the study of adsorption in HSE06+D4 (starting from r2SCAN's structures) run on SnZr2C MAX phase(0001) surface finished: energy change on hydrogen adsorption using the HSE06 hybrid functional with Grimme's D4 dispersion = -1.68 eV
the study of adsorption in HSE06+D4 (starting from r2SCAN's structures) run on Cu4Zr3Ge2(11-20) surface (space group P-62m, hexagonal) finished: energy change on hydrogen adsorption using the HSE06 hybrid functional with Grimme's D4 dispersion = -1.18 eV, HSE06-D4 adsorption energy of OH = -2.44 eV, E_ads(H) − E_ads(OH) (HSE06+D4) = 1.26 eV
the study of adsorption in HSE06+D4 (starting from r2SCAN's structures) run on W2Sm2C3(31-1) surface (space group C2/m, monoclinic) finished: energy change on hydrogen adsorption using the HSE06 hybrid functional with Grimme's D4 dispersion = -1.25 eV
the study of adsorption in HSE06+D4 (starting from r2SCAN's structures) run on Rh2ZrGa (space group I4/mmm), (112) surface finished: energy change on hydrogen adsorption using the HSE06 hybrid functional with Grimme's D4 dispersion = -0.74 eV, energy change on sulfur adsorption using the HSE06 hybrid functional with Grimme's D4 dispersion = -2.28 eV, E_ads(H) − E_ads(S) (HSE06+D4) = 1.54 eV
the study of adsorption in HSE06+D4 (starting from r2SCAN+rVV10's structures) run on Sn2SrO3(010) surface (space group Pcca, orthorhombic) finished: energy change on hydrogen adsorption using the HSE06 hybrid functional with Grimme's D4 dispersion = 0.89 eV
the study of adsorption in HSE06+D4 (starting from r2SCAN's structures) run on PtAgO2(101) surface (space group P2/m, monoclinic) finished: energy change on hydrogen adsorption using the HSE06 hybrid functional with Grimme's D4 dispersion = -2.085 eV
the study of adsorption in HSE06+D4 (starting from r2SCAN's structures) run on Bi2Sc2BaO(100) surface (space group P4/mmm, tetragonal), slab: large (remark: at this coverage) finished: energy change on hydrogen adsorption using the HSE06 hybrid functional with Grimme's D4 dispersion = -0.52 eV
the study of adsorption in HSE06+D4 (starting from r2SCAN's structures) run on Cd4TeSe3 (space group Pmm2), (010) surface (remark: at this coverage) finished: energy change on hydrogen adsorption using the HSE06 hybrid functional with Grimme's D4 dispersion = 0.80 eV
the study of adsorption in HSE06+D4 (starting from r2SCAN's structures) run on ZrHf2C2(0001) surface (space group R-3m, rhombohedral) finished: energy change on hydrogen adsorption using the HSE06 hybrid functional with Grimme's D4 dispersion = -1.68 eV
the study of adsorption in HSE06+D4 (starting from r2SCAN+rVV10's structures) run on SnCsSe3(010) surface (space group P-1, triclinic), slab: large finished: energy change on hydrogen adsorption using the HSE06 hybrid functional with Grimme's D4 dispersion = 0.52 eV
the study of adsorption in HSE06+D4 (starting from r2SCAN's structures) run on Zr4MgN5(001) surface (space group I4/m, tetragonal) finished: energy change on hydrogen adsorption using the HSE06 hybrid functional with Grimme's D4 dispersion = -0.12 eV, energy change on sulfur adsorption using the HSE06 hybrid functional with Grimme's D4 dispersion = -1.16 eV, E_ads(H) − E_ads(S) (HSE06+D4) = 1.04 eV
the study of adsorption in HSE06+D4 (starting from r2SCAN's structures) run on W2B(111) surface (space group Cmcm, orthorhombic) finished: energy change on hydrogen adsorption using the HSE06 hybrid functional with Grimme's D4 dispersion = -1.083 eV
the study of adsorption in HSE06+D4 (starting from r2SCAN's structures) run on VTi(100) surface (space group P21/m, monoclinic) finished: energy change on hydrogen adsorption using the HSE06 hybrid functional with Grimme's D4 dispersion = -1.29 eV, HSE06-D4 adsorption energy of OH = -2.44 eV, E_ads(H) − E_ads(OH) (HSE06+D4) = 1.15 eV
the study of adsorption in HSE06+D4 (starting from r2SCAN's structures) run on Ti2Hf3Ge3(0001) surface (space group P63/mcm, hexagonal) finished: energy change on hydrogen adsorption using the HSE06 hybrid functional with Grimme's D4 dispersion = -1.77 eV, energy change on nitrogen adsorption using the HSE06 hybrid functional with Grimme's D4 dispersion = -3.12 eV, E_ads(H) − E_ads(N) (HSE06+D4) = 1.35 eV
the study of adsorption in HSE06+D4 (starting from r2SCAN's structures) run on ordered Zr0.25Ti0.75N(201) surface (space group Cmmm, orthorhombic) finished: energy change on hydrogen adsorption using the HSE06 hybrid functional with Grimme's D4 dispersion = -0.20 eV, HSE06-D4 adsorption energy of OH = -1.73 eV, E_ads(H) − E_ads(OH) (HSE06+D4) = 1.54 eV
the study of adsorption in HSE06+D4 (starting from r2SCAN's structures) run on HfScN(0001) surface (space group P3m1, trigonal) (remark: on one of two sides that nearly tie) finished: energy change on hydrogen adsorption using the HSE06 hybrid functional with Grimme's D4 dispersion = -1.65 eV
the study of adsorption in HSE06+D4 (starting from r2SCAN+rVV10's structures) run on AlSbSe3 (space group Cmc21), (010) surface finished: energy change on hydrogen adsorption using the HSE06 hybrid functional with Grimme's D4 dispersion = 1.60 eV
the study of adsorption in HSE06+D4 (starting from r2SCAN's structures) run on Pt2Ta(001) surface (space group Cmcm, orthorhombic) finished: energy change on hydrogen adsorption using the HSE06 hybrid functional with Grimme's D4 dispersion = -0.63 eV
the study of adsorption in HSE06+D4 (starting from r2SCAN's structures) run on ordered Mg0.5Zn0.5O(120) surface (space group Pna21, orthorhombic) (remark: at this coverage) finished: energy change on hydrogen adsorption using the HSE06 hybrid functional with Grimme's D4 dispersion = 0.498 eV
the study of adsorption in HSE06+D4 (starting from r2SCAN's structures) run on Nb3ZrC4(01-18) surface (space group R-3m, rhombohedral) finished: energy change on hydrogen adsorption using the HSE06 hybrid functional with Grimme's D4 dispersion = -0.22 eV
the study of adsorption in HSE06+D4 (starting from r2SCAN's structures) run on Nb3HfC4(100) surface (space group Pm-3m, cubic) (remark: on one of two sides that nearly tie) finished: energy change on hydrogen adsorption using the HSE06 hybrid functional with Grimme's D4 dispersion = 0.04 eV
the study of adsorption in HSE06+D4 (starting from r2SCAN's structures) run on CuHf2Ge2(20-1) surface (space group C2/m, monoclinic) finished: energy change on hydrogen adsorption using the HSE06 hybrid functional with Grimme's D4 dispersion = -0.69 eV, HSE06-D4 adsorption energy of CO = -1.25 eV, E_ads(H) − E_ads(CO) (HSE06+D4) = 0.56 eV
the study of adsorption in HSE06+D4 (starting from r2SCAN's structures) run on wurtzite LiBr(10-10) surface finished: energy change on hydrogen adsorption using the HSE06 hybrid functional with Grimme's D4 dispersion = 2.23 eV
the study of adsorption in HSE06+D4 (starting from r2SCAN's structures) run on Nb5Te4(110) surface (space group I4/m, tetragonal) finished: energy change on hydrogen adsorption using the HSE06 hybrid functional with Grimme's D4 dispersion = 0.16 eV
the study of adsorption in HSE06+D4 (starting from r2SCAN's structures) run on Mo3B (space group Cmcm), (010) surface finished: energy change on hydrogen adsorption using the HSE06 hybrid functional with Grimme's D4 dispersion = -1.44 eV
the study of adsorption in HSE06+D4 (starting from r2SCAN's structures) run on Nb3Te2 (space group I4/mmm), (001) surface finished: energy change on hydrogen adsorption using the HSE06 hybrid functional with Grimme's D4 dispersion = 0.19 eV, energy change on nitrogen adsorption using the HSE06 hybrid functional with Grimme's D4 dispersion = 2.08 eV, E_ads(H) − E_ads(N) (HSE06+D4) = -1.90 eV
the study of adsorption in HSE06+D4 (starting from r2SCAN+rVV10's structures) run on Ag2GeS3(100) surface (space group Cmc21, orthorhombic) finished: energy change on hydrogen adsorption using the HSE06 hybrid functional with Grimme's D4 dispersion = 1.32 eV
the study of adsorption in HSE06+D4 (starting from r2SCAN's structures) run on Rh3YP(112) surface (space group I4mm, tetragonal) finished: energy change on hydrogen adsorption using the HSE06 hybrid functional with Grimme's D4 dispersion = -0.96 eV
the study of adsorption in HSE06+D4 (starting from r2SCAN's structures) run on CuHf2As(111) surface (space group P21/m, monoclinic) finished: energy change on hydrogen adsorption using the HSE06 hybrid functional with Grimme's D4 dispersion = -1.12 eV
the study of adsorption in HSE06+D4 (starting from r2SCAN's structures) run on H-phase AlTi2N(10-10) surface finished: energy change on hydrogen adsorption using the HSE06 hybrid functional with Grimme's D4 dispersion = -0.95 eV
the study of adsorption in HSE06+D4 (starting from r2SCAN's structures) run on Ti3GaN2(10-10) surface (space group P63/mmc, hexagonal) finished: energy change on hydrogen adsorption using the HSE06 hybrid functional with Grimme's D4 dispersion = -0.64 eV
the study of adsorption in HSE06+D4 (starting from r2SCAN+rVV10's structures) run on MoRb2Se4(001) surface (space group Pnma, orthorhombic) finished: energy change on hydrogen adsorption using the HSE06 hybrid functional with Grimme's D4 dispersion = 0.50 eV